When lithium metaarsenite (LiAsO2) (space group P4mm) is calculated with LDA, the electron effective mass is 0.46 m_e.
We ran LDA on Pb2MgS2Se (space group Immm) and found that its electron effective mass is 0.20 m_e.
We ran PBEsol on nordenskiöldine (CaB2SnO6) (at 6 GPa) and found that its electron effective mass is 0.71 m_e.
When In4Se3S (space group P3m1) is calculated with TPSS, the electron effective mass is 0.10 m_e.
We ran PBE on Ga3ScO6 (space group R-3) (on the lattice of ScIn3O6) and found that its electron effective mass is 0.28 m_e.
When GeSi9 (space group I-4) (on the lattice of SnSi9) is calculated with GLLB-SC (remark: doubtful), the electron effective mass is 0.28 m_e.
When Zr2PbBaO6 (space group Cm) is calculated with mBJ, the electron effective mass is 0.81 m_e.
We ran PBE on an atomically thin sheet of SnPbO2 (+0.8% biaxial strain in its plane) and found that its electron effective mass is 0.52 m_e.
When GaB3N2P2 (space group P3m1) is calculated with rev-vdW-DF2, the electron effective mass is 0.35 m_e.
We ran PBEsol on GeWO5 (space group Pm) and found that its electron effective mass is 0.66 m_e.
When AlN (space group F-43m) is calculated with PBE+SOC, the electron effective mass is 0.37 m_e.
When HfSnTe2Se2 (space group C2) (+0.75% uniaxial strain along [100]) is calculated with GLLB-SC, the electron effective mass is 0.52 m_e.
We ran optB88-vdW on AlGaIn2O6 (space group Cm) (+1.12% shear strain between [100] and [010]) (remark: doubtful: the differences between the cells may be largely numerical noise or rounding) and found that its electron effective mass is 0.25 m_e.
We ran PBEsol on LiAu7O4 (space group C2/m) and found that its electron effective mass is 2.02 m_e.
When GaYN2 (space group R-3m) is calculated with PBEsol, the electron effective mass is 0.40 m_e.
When BrF3 (space group Cmc21) (+3% uniaxial strain along [001]) is calculated with rev-vdW-DF2, the electron effective mass is 1.49 m_e.
When ZrSiN2O (space group Cc) is calculated with r²SCAN, the electron effective mass is 2.28 m_e.
When BST50 (BaSrTi2O6) (space group Pm) (+0.8% biaxial strain in the (100) plane) is calculated with PBEsol, the electron effective mass is 0.60 m_e.
We ran PBE+D3 on Zn2CdMgTe4 (space group Pm) and found that its electron effective mass is 0.10 m_e.
When pyrite-type tin dioxide (-2% biaxial strain in the (111) plane) is calculated with PBE, the electron effective mass is 0.13 m_e. In experiments on unstrained SnO2 (P42/mnm), the electron mass is 0.3 m_e (density-of-states).
We ran r²SCAN on PbHfBa2O6 (space group P4/mmm) (+2.4% uniaxial strain along [001], other dimensions held) and found that its electron effective mass is 0.19 m_e.
When SnZrS2Se2 (space group P3m1) (+2% uniaxial strain along [1-100]) is calculated with LDA (VWN) (remark: doubtful), the electron effective mass is 0.41 m_e.
We ran PBEsol on AlGa7P8 (space group P-4m2) (-1.2% biaxial strain in the (001) plane) and found that its electron effective mass is 0.32 m_e.
We ran LAK on thortveitite-type magnesium pyroarsenate (space group C2/m) and found that its electron effective mass is 0.41 m_e.